Simulation summary

The reaction Si-Si + HF → Si-F + H-Si of one molecule with one Si-Si bond in amorphous SiO_x network with stoichiometry x = 1.75 (represented by Si<sub>40</sub>O<sub>70</sub>) (at one 2.37 Å bond selected for low transition-state energy, attacked Si coordinated by 3 O and 1 Si, leaving Si by 3 O and 1 Si, its other bonds at 107°, 110° and 112° to the breaking bond) was studied in r²SCAN+rVV10 (remark: this method missed its lab check on reaction energies; the glass is a bond-switching model), where its reaction energy (from the free gas and the empty glass, negative if favourable) equals -1.62 eV.
The reaction HBpin → C6H12BO2* + H* (by C-H scission; HBpin = pinacolborane) on Cu (111), bare (surface cell area 0.88 nm²) was studied in optB88-vdW//r²SCAN+rVV10 (remark: not checked against measurements), where its reaction energy (from the separated reactants to the adsorbed products) equals 0.33 eV.
Within r²SCAN+rVV10, the reaction [C3H8Si]H* + RuO4 → [C3H8Si]ORuO2(OH)* at a full inhibitor layer of (dimethylamino)trimethylsilane (bound by SiMe3(NMe2) + H* → SiC3H9* + C2H7N; 0.7 per nm²) on methylated amorphous SiO2 (a model of SiOCH), with 2.8 Si-CH3 and 1.4 OH per nm² (1.45 nm² cell) (remark: not checked against measurements; one patch of a glass that a learned potential made; the slab may have a lower form) is found to have a reaction energy (from the separated reactants to the adsorbed products) of -0.88 eV.
the acac-release step BHOC(CH<sub>3</sub>)(CHC(CH<sub>3</sub>)(O))* ⟶ acac* + BH* at the Rh(111) surface (acac: acetylacetonate) was studied in r²SCAN+rVV10//rev-vdW-DF2 (remark: not checked against measurements; the slab's lower magnetic state isn't used), where its reaction energy (each species adsorbed separately) equals 0.62 eV.
Within r²SCAN+rVV10//rev-vdW-DF2, splitting of adsorbed cyclo[CH(SiH<sub>2</sub>)CHCHCHCH] into adsorbed Cp and adsorbed SiH<sub>2</sub> on the Si-terminated (110) facet of Mo<sub>3</sub>Si (remark: not checked against measurements) is found to have a reaction energy (each species adsorbed separately) of -0.08 eV.
Br atom transfer from adsorbed Al(C<sub>2</sub>H<sub>5</sub>)<sub>3</sub>Br to the Al-terminated Al<sub>3</sub>Ta(110) surface, leaving Al(C<sub>2</sub>H<sub>5</sub>)<sub>3</sub>* was studied in rev-vdW-DF2 (remark: this method puts whole depositions too far uphill), where its reaction energy (each species adsorbed separately) equals -0.38 eV.
Within r²SCAN+rVV10//rev-vdW-DF2, the splitting of surface-bound HF into adsorbed fluorine and hydrogen atoms on Mo(111) (remark: not checked against measurements) is found to have a reaction energy (each species adsorbed separately) of -1.59 eV.
Within rev-vdW-DF2//r²SCAN+rVV10, the reaction O-[C6H11]* + Hf(NMe2)4 → O-Hf(NMe2)3* + [C6H11]NMe2 (Hf(NMe2)4 = tetrakis(dimethylamido)hafnium) at a full inhibitor layer of 3-hexyne (bound by hexyne + H* → C6H11*; 2.5 per nm²), less one molecule per cell, on amorphous HfO<sub>2</sub> film surface with an areal OH density of 6.7/nm² (surface cell area 1.19 nm²) (remark: not checked against measurements; one patch of a glass that a learned potential made; the separated products may be too high) is found to have a reaction energy (from the separated reactants to the separated products) of -1.02 eV.